DFT results

Formula  Symmetry  Method  Result
MgHgTe2  Pmn21  PET-MAD-S 1.6 (machine-learned potential)  shear modulus (Hill average) 11.67 GPa; Young's modulus (Hill average) 31.69 GPa; Poisson's ratio (Hill average) 0.358; longitudinal speed of sound in a polycrystal 3.026 km/s; transverse speed of sound in a polycrystal 1.423 km/s; elastic Debye temperature 146.3 K
Sc3SeS2  Immm  MACE-MPA-0 (machine-learned potential)  shear modulus (Hill average) 50.40 GPa; Young's modulus (Hill average) 127.0 GPa; Poisson's ratio (Hill average) 0.260; longitudinal speed of sound in a polycrystal 6.120 km/s; transverse speed of sound in a polycrystal 3.485 km/s; elastic Debye temperature 435.8 K
Lu5ScWO12  P1  DFT (PBEsol)  shear modulus (Hill average) 74.72 GPa; Young's modulus (Hill average) 194.5 GPa; Poisson's ratio (Hill average) 0.302; longitudinal speed of sound in a polycrystal 5.367 km/s; transverse speed of sound in a polycrystal 2.861 km/s
MgPbSn2S3Se  Pm  PET-OMAD-S (machine-learned potential)  shear modulus (Hill average) 20.73 GPa; Young's modulus (Hill average) 52.88 GPa; Poisson's ratio (Hill average) 0.276; longitudinal speed of sound in a polycrystal 3.438 km/s; transverse speed of sound in a polycrystal 1.914 km/s; elastic Debye temperature 221.1 K